Relaxed structures from a DFT study of interstitial O in Mg3CdTe4 (P-43m)

They can include metastable forms and reference structures, such as a clean host or a free molecule. Learned potentials proposed many of the starting structures, and made any amorphous part.

A periodic cell (Cd6Mg18OTe24, charge -2), relaxed in r2SCAN+rVV10:
49
Lattice="6.4584 -6.4584 6.4584 6.4584 -6.4584 -6.4584 6.4584 12.9167 0" pbc="T T T"
Te 7.809 -4.805 -4.761
Te 11.224 -1.352 -4.753
Te 8.075 1.673 -4.79
Te 11.17 4.801 -4.808
Mg 10.13 -5.925 -3.646
Mg 12.936 3.361 -3.165
Mg 9.631 6.499 -3.227
Mg 6.407 -3.134 -3.098
Mg 9.601 0.089 -3.082
Te 8.206 -7.91 -1.765
Te 14.369 -1.74 -1.773
Te 4.805 1.652 -1.768
Te 17.64 1.624 -1.621
Te 11.295 1.746 -1.589
Te 8.043 4.877 -1.584
Te 11.213 8.096 -1.594
Te 8.051 11.311 -1.596
Te 7.974 -1.499 -1.481
Te 11.283 -4.823 -1.336
Mg 9.601 -9.594 -0.06
Cd 6.522 -6.459 -0.069
Mg 16.007 -3.172 -0.058
Cd 12.936 -0.026 -0.081
Cd 13.001 -6.572 0.043
Cd 19.242 -0.005 0.024
Cd 6.422 6.582 0.029
Mg 9.661 9.707 0.043
Mg 9.617 -3.14 0.058
Mg 9.694 3.303 0.053
Cd 6.172 0.305 0.325
Mg 3.64 2.81 0.522
Te 14.512 1.671 1.602
Te 11.291 4.927 1.645
Te 11.221 -8.113 1.664
Te 8.032 -4.794 1.668
Te 4.837 -1.778 1.718
Te 11.272 -1.548 1.66
O 4.747 1.723 1.704
Te 8.251 1.655 1.713
Te 8.06 8.161 1.687
Mg 5.93 2.802 2.813
Mg 9.639 -6.446 3.203
Mg 12.896 -3.172 3.205
Mg 12.888 3.272 3.211
Mg 9.572 6.426 3.278
Mg 6.506 -3.221 3.387
Mg 9.649 -0.062 3.37
Te 11.253 1.716 4.827
Te 8.242 -1.796 5.02

A periodic cell (Cd6Mg18OTe24), relaxed in r2SCAN+rVV10 with forces of up to 0.38 eV/Å left:
49
Lattice="6.4584 -6.4584 6.4584 6.4584 -6.4584 -6.4584 6.4584 12.9167 0" pbc="T T T"
Te 7.821 -4.524 -5.571
Te 8.13 1.584 -4.875
Te 11.311 -1.643 -4.787
Te 11.289 4.825 -4.807
O 8.092 -4.835 -3.568
Mg 12.924 -3.281 -3.19
Mg 9.673 -0.009 -3.212
Mg 12.952 3.237 -3.21
Mg 9.701 6.496 -3.217
Mg 9.416 -6.17 -3.097
Mg 6.73 -3.494 -3.084
Te 4.914 1.61 -1.773
Te 11.288 1.637 -1.655
Te 8.113 4.829 -1.652
Te 8.112 -8.113 -1.58
Te 11.318 -4.848 -1.552
Te 14.565 -1.655 -1.645
Te 8.118 -1.62 -1.568
Te 11.27 8.087 -1.571
Mg 3.48 3.375 -0.231
Mg 9.781 -9.665 0.04
Mg 3.238 -3.166 0.016
Mg 9.723 -3.219 0.038
Mg 16.167 -3.24 -0.005
Cd 6.394 -0.021 0.011
Cd 12.927 -0.008 -0.034
Mg 9.685 3.218 -0.017
Cd 6.466 6.448 -0.008
Cd 12.894 6.412 0.027
Cd 12.89 -6.587 0.062
Te 8.051 -4.795 1.629
Te 11.314 -1.608 1.65
Te 8.065 1.639 1.598
Te 14.59 1.611 1.581
Te 8.082 8.118 1.601
Te 4.615 -1.426 1.707
Te 11.257 4.781 1.656
Te 11.391 -8.221 1.793
Mg 9.697 -6.465 3.144
Mg 6.357 -3.14 3.119
Mg 13.007 -3.225 3.151
Mg 9.67 0.029 3.185
Mg 12.917 3.145 3.17
Mg 9.638 6.45 3.178
Te 8.069 -1.634 4.741
Te 14.577 4.75 4.7
Te 11.237 8.113 4.715
Te 11.279 1.611 4.814
Cd 12.783 6.259 6.223

A periodic cell (Cd6Mg18OTe24, charge +2), relaxed in r2SCAN+rVV10 with forces of up to 0.10 eV/Å left:
49
Lattice="6.4584 -6.4584 6.4584 6.4584 -6.4584 -6.4584 6.4584 12.9167 0" pbc="T T T"
Te 8.172 -5.968 -4.758
O 8.257 -3.976 -4.827
Te 11.249 -1.518 -4.784
Te 11.361 4.816 -4.795
Te 8.052 1.748 -4.716
Mg 6.92 -3.154 -3.539
Mg 12.994 3.145 -3.262
Mg 9.687 0.109 -3.166
Mg 9.784 6.46 -3.138
Mg 9.931 -6.789 -2.42
Te 5.091 -4.697 -1.831
Te 14.559 -1.619 -1.659
Te 11.238 -4.61 -1.559
Te 8.025 -1.509 -1.601
Te 11.299 1.708 -1.614
Te 17.669 1.665 -1.625
Te 4.537 1.908 -1.624
Te 8.102 4.859 -1.608
Te 14.48 4.578 -1.361
Cd 6.404 0.371 -0.267
Mg 9.681 9.664 -0.267
Cd 12.905 -0.001 -0.074
Mg 16.099 -3.19 0.045
Mg 9.636 3.233 0.016
Cd 6.43 6.498 -0.049
Cd 12.805 6.457 -0.027
Cd 12.883 -6.241 0.067
Mg 9.61 -3.045 0.081
Mg 16.176 3.125 0.271
Mg 2.977 3.384 0.298
Te 4.183 -0.95 1.402
Te 8.176 8.143 1.505
Te 11.415 -8.073 1.636
Te 8.065 -4.825 1.552
Te 11.252 -1.511 1.644
Te 8.01 1.634 1.635
Te 11.228 4.835 1.622
Te 14.556 1.455 1.693
Mg 9.77 -6.396 3.137
Mg 12.824 3.095 3.072
Mg 9.657 0.057 3.249
Mg 6.442 3.315 3.179
Mg 9.633 6.466 3.168
Mg 12.832 -3.085 3.266
Mg 6.83 -3.546 3.593
Te 14.58 4.718 4.488
Te 11.221 1.691 4.85
Te 8.012 -1.494 4.904
Cd 12.692 6.056 5.981

A periodic cell (Cd6Mg18OTe24, charge +2, atomic moments summing to 1.2 μB), relaxed in r2SCAN+rVV10 with forces of up to 0.21 eV/Å left:
49
Lattice="6.4584 -6.4584 6.4584 6.4584 -6.4584 -6.4584 6.4584 12.9167 0" pbc="T T T"
Te 8.593 -5.769 -5.251
O 8.133 -3.871 -4.898
Te 11.287 -1.511 -4.756
Te 11.244 4.719 -4.79
Te 7.967 1.656 -4.688
Mg 6.801 -3.215 -3.564
Mg 12.971 3.142 -3.269
Mg 9.713 6.44 -3.206
Mg 9.704 0.104 -3.146
Mg 6.342 3.264 -3.077
Mg 10.076 -6.822 -2.88
Te 5.079 -4.817 -1.895
Te 8.075 -1.599 -1.677
Te 8.161 11.167 -1.716
Te 11.251 -4.713 -1.641
Te 14.529 -1.621 -1.613
Te 17.711 1.644 -1.601
Te 11.325 1.691 -1.571
Te 14.54 4.746 -1.608
Te 8.091 4.838 -1.604
Te 4.535 1.722 -1.343
Mg 9.825 9.493 -0.176
Cd 6.466 -6.428 -0.04
Cd 12.842 -6.357 0.035
Mg 9.632 -3.146 0.022
Cd 6.449 0.042 -0.05
Cd 12.882 -0.026 0.041
Mg 9.692 3.261 0.035
Cd 6.44 6.489 -0.032
Mg 16.003 -3.274 0.056
Mg 16.122 3.207 0.114
Mg 2.91 3.563 0.318
Te 4.863 -1.75 1.526
Te 8.111 -4.836 1.619
Te 8.073 1.641 1.616
Te 11.297 4.888 1.632
Te 8.162 8.091 1.554
Te 11.294 -8.076 1.666
Te 11.24 -1.635 1.7
Te 14.533 1.598 1.698
Mg 9.651 0.028 3.246
Mg 12.803 3.168 3.195
Mg 6.474 3.273 3.19
Mg 9.65 6.45 3.227
Mg 9.722 -6.411 3.261
Mg 6.505 -3.306 3.265
Te 7.969 -1.544 4.822
Te 11.202 1.663 4.872
Cd 12.652 6.117 6.193

A periodic cell (Cd6Mg18OTe24, charge -1, atomic moments summing to 0.6 μB), relaxed in r2SCAN+rVV10:
49
Lattice="6.4584 -6.4584 6.4584 6.4584 -6.4584 -6.4584 6.4584 12.9167 0" pbc="T T T"
Te 7.797 -4.776 -4.772
Te 11.2 -1.352 -4.757
Te 8.068 1.677 -4.795
Te 11.139 4.808 -4.833
Mg 10.142 -5.947 -3.63
Mg 12.917 3.372 -3.211
Mg 9.617 6.51 -3.244
Mg 6.375 -3.116 -3.08
Mg 9.592 0.118 -3.07
Te 8.2 -7.881 -1.815
Te 14.349 -1.743 -1.821
Te 4.811 1.646 -1.764
Te 17.628 1.617 -1.632
Te 11.308 1.754 -1.603
Te 8.052 4.884 -1.576
Te 11.205 8.098 -1.603
Te 8.044 11.308 -1.586
Te 7.98 -1.499 -1.446
Te 11.264 -4.802 -1.328
Mg 9.601 -9.58 -0.093
Cd 6.521 -6.438 -0.08
Mg 15.992 -3.182 -0.086
Cd 12.932 -0.027 -0.1
Cd 19.228 -0.014 0.018
Mg 9.712 3.309 0.042
Cd 6.433 6.581 0.03
Mg 9.655 9.702 0.037
Cd 12.964 -6.55 0.076
Mg 9.629 -3.134 0.12
Cd 6.163 0.308 0.346
Mg 3.671 2.78 0.531
Te 14.512 1.676 1.562
Te 11.316 4.922 1.629
Te 11.205 -8.114 1.659
Te 8.04 -4.806 1.679
Te 4.848 -1.801 1.735
Te 11.296 -1.541 1.675
Te 8.28 1.642 1.722
O 4.773 1.695 1.722
Te 8.058 8.165 1.683
Mg 5.957 2.785 2.828
Mg 9.63 -6.459 3.223
Mg 12.913 -3.165 3.226
Mg 12.899 3.262 3.202
Mg 9.584 6.42 3.237
Mg 6.524 -3.256 3.41
Mg 9.677 -0.085 3.397
Te 11.256 1.713 4.828
Te 8.213 -1.78 5.073

A periodic cell (Cd6Mg18OTe24, charge +1, atomic moments summing to 0.6 μB), relaxed in r2SCAN+rVV10 with forces of up to 0.19 eV/Å left:
49
Lattice="6.4584 -6.4584 6.4584 6.4584 -6.4584 -6.4584 6.4584 12.9167 0" pbc="T T T"
Te 8.44 -5.67 -4.969
O 8.036 -3.718 -4.876
Te 11.226 -1.509 -4.794
Te 11.306 4.765 -4.809
Te 8.004 1.721 -4.715
Mg 6.748 -3.083 -3.524
Mg 12.992 3.168 -3.261
Mg 9.68 0.121 -3.157
Mg 9.745 6.446 -3.203
Mg 6.313 3.276 -3.1
Mg 9.972 -6.688 -2.798
Te 5.081 -4.783 -1.871
Te 14.546 -1.616 -1.651
Te 11.312 -11.278 -1.576
Te 11.255 -4.632 -1.59
Te 8.038 -1.516 -1.622
Te 11.319 1.701 -1.594
Te 8.08 4.854 -1.627
Te 14.558 4.707 -1.523
Te 4.534 1.79 -1.407
Mg 9.8 9.559 -0.174
Cd 6.456 -6.429 -0.027
Cd 12.863 -6.304 0.034
Mg 16.064 -3.226 0.033
Mg 9.589 -3.103 0.049
Cd 12.89 -0.035 -0.007
Cd 6.358 0.109 -0.025
Mg 9.669 3.273 0.008
Cd 6.436 6.498 -0.026
Mg 16.182 3.173 0.146
Mg 2.843 3.53 0.268
Te 11.281 -7.992 1.648
Te 8.058 -4.79 1.635
Te 4.759 -1.652 1.572
Te 8.041 1.679 1.613
Te 11.281 4.869 1.618
Te 8.172 8.092 1.559
Te 11.229 -1.587 1.685
Te 14.555 1.533 1.651
Mg 12.853 3.145 3.126
Mg 6.426 -3.221 3.227
Mg 9.635 0.072 3.237
Mg 6.437 3.318 3.169
Mg 9.697 6.479 3.242
Mg 9.668 -6.378 3.267
Te 14.611 4.654 4.653
Te 7.944 -1.502 4.797
Te 11.226 1.679 4.844
Cd 12.804 6.121 6.17

A periodic cell (Cd6Mg18OTe24, charge +2, atomic moments summing to 1.2 μB), relaxed in r2SCAN+rVV10 with forces of up to 0.26 eV/Å left:
49
Lattice="6.4584 -6.4584 6.4584 6.4584 -6.4584 -6.4584 6.4584 12.9167 0" pbc="T T T"
Te 8.148 -4.783 -4.85
Te 11.347 4.879 -4.859
Te 11.246 -1.527 -4.844
Mg 9.422 -6.789 -3.508
Mg 9.678 0.132 -3.277
Mg 12.819 3.139 -3.278
Mg 6.491 -3.251 -3.212
Mg 9.713 6.44 -3.23
Mg 12.633 -3.047 -2.968
O 11.22 -3.701 -1.683
Te 8.024 -1.476 -1.716
Te 4.878 1.662 -1.707
Te 4.857 -4.847 -1.648
Te 14.56 -1.536 -1.641
Te 14.51 4.676 -1.63
Te 8.133 4.813 -1.63
Te 11.22 1.666 -1.543
Te 10.977 -5.626 -1.288
Mg 10.005 -2.835 -0.389
Mg 3.253 -3.227 -0.076
Mg 16.228 -3.127 -0.097
Mg 16.244 3.11 -0.096
Cd 6.497 -6.472 -0.027
Cd 13.007 0.12 0.022
Mg 3.343 3.232 -0.023
Cd 6.512 6.475 -0.034
Cd 6.507 0.146 0.051
Mg 9.588 3.232 0.129
Cd 13.324 -6.723 0.214
Te 8.386 -4.764 1.278
Te 11.318 -8.159 1.575
Te 14.592 -4.675 1.56
Te 4.912 -1.663 1.552
Te 11.317 -1.51 1.622
Te 11.321 4.837 1.614
Te 8.119 8.135 1.601
Te 14.649 1.685 1.658
Te 7.89 1.783 1.869
Mg 6.613 -3.278 3.05
Mg 9.772 -6.4 3.11
Mg 12.931 -3.147 3.201
Mg 9.704 0.131 3.198
Mg 12.983 3.283 3.211
Mg 9.714 6.476 3.161
Te 8.202 -8.015 4.747
Te 4.97 -4.834 4.685
Te 8.211 -1.697 4.708
Te 11.356 1.687 4.799
Cd 6.524 -6.455 6.386

A periodic cell (Cd6Mg18OTe24), relaxed in r2SCAN+rVV10 with forces of up to 0.17 eV/Å left:
49
Lattice="6.4584 -6.4584 6.4584 6.4584 -6.4584 -6.4584 6.4584 12.9167 0" pbc="T T T"
Cd 6.514 -6.383 -6.3
Te 11.291 -1.601 -4.789
Te 11.316 4.758 -4.796
Te 7.995 -4.617 -4.674
Mg 13.081 3.144 -3.331
Mg 9.386 6.207 -3.345
Mg 9.612 -6.364 -3.221
Mg 12.923 -3.187 -3.189
Mg 9.677 0.046 -3.238
Mg 6.191 -3.041 -2.917
Te 11.535 7.369 -2.018
Te 11.348 1.658 -1.696
Te 14.656 4.715 -1.65
Te 11.265 -4.784 -1.622
Te 1.59 -1.584 -1.581
Te 14.577 -1.585 -1.615
Te 8.091 -1.516 -1.585
Te 4.713 1.609 -1.59
Te 7.967 4.673 -1.585
O 4.88 -3.582 -1.538
Mg 3.524 -3.089 -0.255
Mg 9.761 -9.75 0.039
Cd 12.883 -6.457 -0.008
Mg 9.649 -3.189 -0.018
Mg 16.145 -3.239 -0.001
Cd 12.881 0.005 0.002
Mg 9.724 3.182 -0.018
Cd 6.437 0.069 0.069
Mg 3.191 3.259 0.063
Cd 13.014 6.213 0.112
Cd 6.504 6.466 0.056
Te 8.325 8.135 1.433
Te 7.995 -4.782 1.574
Te 14.512 -4.806 1.626
Te 11.251 -1.627 1.641
Te 11.216 -8.03 1.657
Te 4.79 -1.548 1.685
Te 14.512 1.649 1.658
Te 8.106 1.679 1.678
Te 11.265 4.728 1.704
Mg 9.564 -6.417 3.213
Mg 12.794 -3.314 3.232
Mg 6.403 -3.196 3.24
Mg 9.713 6.488 3.21
Mg 9.664 0 3.253
Mg 12.914 3.209 3.336
Te 8.069 -1.635 4.835
Te 4.87 -4.869 4.856
Te 11.28 1.587 4.875

A periodic cell (Cd6Mg18OTe24), relaxed in r2SCAN+rVV10 with forces of up to 0.20 eV/Å left:
49
Lattice="6.4584 -6.4584 6.4584 6.4584 -6.4584 -6.4584 6.4584 12.9167 0" pbc="T T T"
Te 11.311 4.83 -4.87
Te 8.055 -4.928 -4.727
Te 11.341 -1.593 -4.738
Te 8.119 1.753 -4.705
Mg 9.694 -6.552 -3.179
Mg 6.459 -3.251 -3.169
Mg 9.685 0.014 -3.186
Mg 12.929 3.242 -3.247
Mg 6.424 3.335 -3.171
Mg 9.702 6.428 -3.246
Te 11.27 -4.787 -1.698
Te 4.72 1.715 -1.672
Te 8.055 -1.59 -1.612
Te 14.624 -1.599 -1.624
Te 11.297 1.659 -1.634
Te 14.577 4.749 -1.586
Te 8.101 4.861 -1.585
Te 11.28 8.056 -1.605
Cd 6.372 0.096 -0.054
Mg 9.806 -9.737 -0.017
Mg 16.177 -3.25 -0.02
Mg 9.686 -3.208 -0.04
Cd 12.965 0.041 -0.02
Mg 9.695 3.228 0.01
Cd 12.921 6.407 0.005
Cd 6.413 6.505 -0.024
Mg 9.691 9.671 0.011
Cd 12.768 -6.143 0.204
Mg 3.351 3.102 0.274
Te 8.141 -4.86 1.563
Te 4.838 -1.605 1.593
Te 11.318 -1.631 1.553
Te 14.593 1.643 1.639
Te 8.054 1.651 1.597
Te 8.081 8.081 1.625
Te 11.29 -8.082 1.708
Te 11.297 4.781 1.655
Mg 6.784 -2.956 3.062
Mg 9.449 -0.246 3.067
Mg 9.747 6.493 3.217
Mg 9.614 -6.503 3.258
Mg 12.844 3.105 3.26
Mg 6.538 3.274 3.257
O 8.205 -1.647 3.529
Te 4.94 -4.726 4.664
Te 11.091 1.45 4.747
Te 14.499 4.749 4.832
Te 7.784 -1.845 5.51
Cd 6.42 -6.403 6.36

A periodic cell (Cd6Mg18OTe24, charge -1, atomic moments summing to 0.7 μB), relaxed in r2SCAN+rVV10 with forces of up to 0.15 eV/Å left:
49
Lattice="6.4584 -6.4584 6.4584 6.4584 -6.4584 -6.4584 6.4584 12.9167 0" pbc="T T T"
Te 8.138 -4.835 -4.813
Te 11.327 4.814 -4.801
Mg 6.498 -3.204 -3.256
Mg 9.667 -0.007 -3.292
Mg 9.662 -6.524 -3.177
Mg 12.967 3.242 -3.167
Mg 9.614 6.362 -3.238
Te 4.657 1.477 -1.797
Te 11.264 -4.791 -1.68
Te 14.579 -1.705 -1.734
Te 11.248 1.625 -1.667
Te 11.167 8.167 -1.75
Te 8.116 -1.633 -1.635
Te 8.026 4.745 -1.621
Te 11.018 -11.015 -1.467
Te 14.515 4.848 -1.505
Te 7.963 11.384 -1.308
Cd 13.062 -6.354 -0.155
Cd 12.828 -0.175 -0.163
Mg 16.25 -3.218 -0.076
Cd 6.355 0.001 -0.109
Mg 3.264 3.17 -0.08
Cd 6.416 6.545 -0.107
Cd 12.772 6.546 -0.058
Mg 9.624 -3.283 0.024
Mg 9.665 3.214 0.025
Cd 12.659 -12.625 0.054
Mg 9.684 9.673 0.058
Mg 15.68 3.668 0.84
Te 4.815 4.844 1.542
Te 11.573 -7.967 1.562
Te 7.96 -4.799 1.633
Te 14.616 -4.75 1.578
Te 11.251 -1.706 1.607
Te 14.412 1.315 1.573
Te 8.047 1.567 1.575
Te 11.206 4.889 1.618
Te 4.827 -1.639 1.657
Te 8.065 8.073 1.652
O 14.838 4.496 2.453
Mg 9.398 -6.835 2.942
Mg 13.254 3.485 2.953
Mg 6.442 3.223 3.126
Mg 12.848 -3.326 3.226
Mg 9.768 0.052 3.184
Mg 6.381 -3.253 3.334
Mg 9.731 6.549 3.307
Te 11.405 1.782 4.649
Te 8.177 -1.626 4.747

A periodic cell (Cd6Mg18OTe24, charge -1, atomic moments summing to 0.7 μB), relaxed in r2SCAN+rVV10 with forces of up to 0.13 eV/Å left:
49
Lattice="6.4584 -6.4584 6.4584 6.4584 -6.4584 -6.4584 6.4584 12.9167 0" pbc="T T T"
Te 8.082 -4.867 -4.831
Te 11.212 -1.553 -4.841
Te 8.078 1.624 -4.824
Te 11.362 4.81 -4.794
Mg 6.465 -3.208 -3.293
Mg 9.786 -6.404 -3.231
Mg 9.72 0.099 -3.176
Mg 12.925 3.175 -3.151
Mg 9.728 6.435 -3.242
Te 11.438 -4.659 -1.82
Te 8.209 -8.096 -1.695
Te 4.849 -4.792 -1.659
Te 8.141 -1.661 -1.684
Te 4.794 1.657 -1.667
Te 8.054 4.889 -1.668
Te 1.7 -1.621 -1.561
Te 11.102 1.842 -1.493
Te 14.421 -1.53 -1.357
Mg 9.805 -9.776 -0.113
Cd 6.63 -6.364 -0.115
Cd 12.875 -6.372 -0.096
Mg 9.819 -3.22 -0.067
Cd 6.346 -0.128 -0.147
Cd 6.381 6.523 -0.057
Mg 3.207 3.228 0.046
Mg 16.117 -3.159 0.065
Cd 12.797 0.247 0.085
Mg 9.672 9.607 0.069
Mg 9.449 3.477 0.347
Te 11.588 4.876 1.544
Te 11.296 -8.076 1.558
Te 8.2 -4.758 1.604
Te 8.04 1.3 1.633
Te 4.844 -1.696 1.658
Te 11.291 -1.598 1.656
Te 14.644 1.699 1.663
Te 8.068 8.003 1.683
O 8.328 4.051 1.842
Mg 9.193 5.598 2.716
Mg 6.81 3.517 2.95
Mg 9.691 -6.493 3.196
Mg 12.94 -3.205 3.214
Mg 13.013 3.282 3.25
Mg 6.421 -3.365 3.274
Mg 9.725 -0.079 3.349
Te 11.132 7.883 4.622
Te 8.039 -1.696 4.846
Te 11.223 1.761 4.782
Cd 12.837 6.524 6.368

A periodic cell (Cd6Mg18OTe24, charge -1, atomic moments summing to 0.7 μB), relaxed in r2SCAN+rVV10 with forces of up to 0.12 eV/Å left:
49
Lattice="6.4584 -6.4584 6.4584 6.4584 -6.4584 -6.4584 6.4584 12.9167 0" pbc="T T T"
Te 8.028 -5.149 -4.855
Te 8.049 1.493 -4.767
Te 11.284 4.742 -4.799
O 8.389 -2.44 -4.503
Mg 9.244 -0.863 -3.65
Mg 6.815 -2.935 -3.462
Mg 12.858 3.071 -3.183
Mg 9.767 6.504 -3.244
Mg 9.668 -6.548 -3.106
Mg 6.458 3.144 -3.148
Te 4.951 -4.683 -1.799
Te 11.122 1.394 -1.818
Te 11.179 -4.717 -1.667
Te 17.681 1.632 -1.658
Te 8.198 4.801 -1.702
Te 14.462 4.742 -1.592
Te 14.603 -1.656 -1.544
Te 4.635 1.821 -1.482
Te 7.933 -1.542 -1.298
Cd 6.387 -6.387 -0.074
Cd 12.812 -6.4 -0.062
Mg 3.342 -3.231 -0.052
Cd 12.818 0.026 -0.082
Mg 9.763 3.109 -0.107
Cd 6.631 6.533 -0.122
Mg 16.111 -3.348 0.088
Mg 9.628 -3.187 0.097
Cd 6.292 0.231 0.127
Mg 16.111 3.22 0.05
Mg 2.972 3.507 0.387
Te 5.146 4.863 1.546
Te 11.217 -8.035 1.625
Te 14.514 1.578 1.616
Te 11.27 4.808 1.559
Te 8.179 8.137 1.606
Te 8.059 -4.872 1.664
Te 11.346 -1.675 1.678
Te 4.805 -1.624 1.693
Te 8.163 1.666 1.688
Mg 6.464 -3.235 3.239
Mg 9.717 -0.047 3.232
Mg 12.906 3.228 3.172
Mg 9.661 6.394 3.198
Mg 9.72 -6.393 3.304
Mg 6.532 3.252 3.271
Te 8.034 -1.586 4.807
Te 11.294 1.645 4.813
Te 14.573 4.781 4.792
Cd 12.762 6.305 6.31

A periodic cell (Cd12Mg36OTe48, charge -2), relaxed in r2SCAN+rVV10:
97
Lattice="6.4584 12.9167 6.4584 6.4584 6.4584 -12.9167 -6.4584 12.9167 -6.4584" pbc="T T T"
Te 1.399 21.017 -17.706
Mg 0.11 16.197 -16.096
Te 1.823 17.873 -14.722
Te 4.875 14.48 -14.496
Te 4.843 27.485 -14.482
Te 4.829 21.005 -14.302
Mg 3.222 16.197 -13.021
Cd 0.111 19.31 -13.04
Mg 3.252 9.687 -12.879
Cd 0.029 12.937 -12.899
Mg -3.195 16.154 -12.882
Cd 6.505 19.339 -12.838
Mg 3.216 22.63 -12.828
Te 4.795 11.322 -11.251
Te 1.694 14.579 -11.317
Te 8.072 14.555 -11.266
Te 4.816 17.702 -11.265
Te -1.581 17.781 -11.319
Te 1.613 20.987 -11.263
Te 8.088 27.412 -11.271
Te 4.841 24.239 -11.239
Mg 3.249 6.466 -9.652
Mg 6.452 16.137 -9.675
Mg 0.04 16.168 -9.745
Mg 3.239 19.369 -9.7
Mg 0.008 22.592 -9.681
Mg 6.478 22.613 -9.686
Mg 3.259 25.864 -9.651
Mg 0.039 9.721 -9.597
Mg 6.374 9.712 -9.628
Mg 3.155 12.89 -9.631
Mg 9.664 12.978 -9.618
Te -1.602 14.545 -8.268
Te 8.087 11.277 -8.058
Te 4.831 14.536 -8.096
Te 1.652 17.747 -8.085
Te 8.096 17.738 -8.071
Te 4.844 21.003 -8.105
Te 11.275 21.011 -8.091
Te 1.65 24.204 -8.082
Te 8.114 24.192 -8.073
Te 4.866 27.505 -8.078
Te 4.786 8.101 -8.019
Te 1.533 11.374 -7.968
Mg 3.281 16.167 -6.463
Cd 12.869 19.33 -6.455
Cd 0.045 19.436 -6.464
Mg 3.266 22.605 -6.46
Cd 0 6.453 -6.408
Mg 3.148 9.716 -6.447
Cd 6.438 12.909 -6.432
Mg 9.683 16.142 -6.414
Cd 6.48 19.401 -6.428
Cd -0.252 13.185 -6.17
Mg -2.767 15.682 -5.969
Te 1.683 8.023 -4.767
Te -1.596 11.086 -4.801
Te 4.826 11.253 -4.807
Te 8.078 14.544 -4.79
O -1.667 14.587 -4.788
Te 1.829 14.553 -4.797
Te 11.272 17.703 -4.772
Te 4.85 17.762 -4.805
Te -1.635 17.978 -4.796
Te 1.7 21.03 -4.798
Te 8.107 21.026 -4.778
Te 4.869 24.173 -4.83
Mg -2.75 13.399 -3.69
Mg -0.489 15.675 -3.684
Mg 3.238 25.792 -3.253
Mg -3.184 6.446 -3.219
Mg 0.042 9.603 -3.177
Mg 3.275 12.885 -3.178
Mg 6.457 16.153 -3.198
Mg 3.168 19.288 -3.16
Mg 0.021 22.578 -3.201
Mg 0.086 3.262 -3.129
Mg 3.223 6.34 -3.142
Te 1.499 17.574 -1.781
Te 4.821 8.1 -1.646
Te 1.656 11.256 -1.596
Te 4.831 14.562 -1.594
Te 8.104 17.737 -1.605
Te 4.827 20.954 -1.644
Te 1.653 24.18 -1.608
Te 1.822 4.635 -1.466
Cd 0.089 19.278 -0.066
Cd 0.113 6.324 -0.026
Mg 3.251 9.656 0.036
Cd 6.473 12.931 0.022
Mg 3.171 16.215 -0.048
Mg 3.238 22.533 0.012
Te 4.852 11.267 1.657
Te 1.681 14.563 1.665
Te 8.105 14.554 1.652
Te 4.849 17.692 1.661
Mg 3.246 12.912 3.244

A periodic cell (Cd12Mg36OTe48), relaxed in r2SCAN+rVV10 with forces of up to 0.22 eV/Å left:
97
Lattice="6.4584 12.9167 6.4584 6.4584 6.4584 -12.9167 -6.4584 12.9167 -6.4584" pbc="T T T"
O 1.624 20.998 -16.462
Mg 3.234 12.928 -16.138
Mg 0.024 16.152 -16.126
Mg 2.946 19.661 -16.002
Te 1.618 17.727 -14.5
Te 4.834 21.036 -14.5
Te 4.817 27.467 -14.546
Mg 3.304 9.713 -12.854
Cd 6.405 12.838 -12.861
Cd 0.032 12.917 -12.927
Mg 3.272 16.131 -12.924
Cd 6.458 19.343 -12.908
Cd -0.026 19.351 -12.884
Mg 3.261 22.628 -12.862
Cd 6.467 25.848 -12.902
Te 1.706 14.515 -11.302
Te 8.076 14.521 -11.288
Te -1.663 17.73 -11.257
Te 4.839 17.72 -11.257
Te 1.636 21.002 -11.275
Te 4.86 24.218 -11.238
Te 4.929 11.175 -11.13
Mg 0.08 16.151 -9.76
Mg 3.232 6.485 -9.67
Mg 0.008 9.687 -9.69
Mg 3.265 12.858 -9.672
Mg 9.663 12.914 -9.668
Mg 6.464 16.114 -9.668
Mg 3.242 19.378 -9.69
Mg -0.004 22.588 -9.689
Mg 6.493 22.61 -9.664
Mg 3.237 25.839 -9.673
Mg 6.722 9.431 -9.535
Te -1.553 14.533 -8.209
Te 1.595 11.29 -8.06
Te 4.81 14.546 -8.073
Te 1.643 17.741 -8.099
Te 8.095 17.728 -8.08
Te 4.842 21.008 -8.1
Te 1.634 24.189 -8.104
Te 8.145 24.19 -8.066
Te 4.838 27.475 -8.089
Te 4.81 8.078 -8.044
Te 8.127 11.298 -8.028
Mg -3.001 16.295 -6.676
Mg 3.218 9.71 -6.45
Cd -0.001 19.363 -6.467
Mg 3.233 22.592 -6.478
Mg -3.238 9.744 -6.43
Cd -0.059 12.911 -6.423
Cd 6.449 12.925 -6.434
Mg 3.22 16.144 -6.444
Mg 9.688 16.14 -6.442
Cd 6.466 19.378 -6.447
Te -5.102 14.856 -5.538
Te 1.643 20.987 -4.852
Te 4.84 24.186 -4.857
Te 1.561 8.169 -4.83
Te 4.816 11.287 -4.802
Te 1.614 14.552 -4.821
Te 8.096 14.558 -4.802
Te -1.625 17.738 -4.788
Te 4.818 17.75 -4.814
Te 11.29 17.748 -4.805
Te 8.108 21.015 -4.828
Te -1.848 11.487 -4.75
Mg 3.187 6.51 -3.279
Mg -0.128 9.788 -3.279
Mg -0.037 22.549 -3.297
Mg 3.234 25.825 -3.287
Mg 3.202 12.916 -3.225
Mg 0.006 16.125 -3.191
Mg 6.449 16.151 -3.224
Mg 3.229 19.387 -3.217
Te 1.608 4.853 -1.7
Te 1.602 11.266 -1.658
Te 1.641 24.123 -1.747
Te -1.606 8.071 -1.634
Te 4.809 8.071 -1.641
Te 4.805 14.554 -1.644
Te 8.091 17.749 -1.64
Te 1.631 17.755 -1.631
Te 4.804 21.053 -1.622
Mg 3.183 9.656 -0.028
Cd 6.435 12.897 -0.027
Mg 3.215 16.144 -0.008
Mg 9.683 16.143 -0.011
Cd 6.449 19.399 -0.021
Te 4.79 11.254 1.596
Te 1.619 14.548 1.617
Te 8.075 14.535 1.6
Te 4.807 17.76 1.604
Te 1.644 21.024 1.64
Mg 3.188 12.886 3.183
Mg 6.44 16.145 3.168
Te 4.761 14.559 4.741
Cd 6.321 12.727 6.239
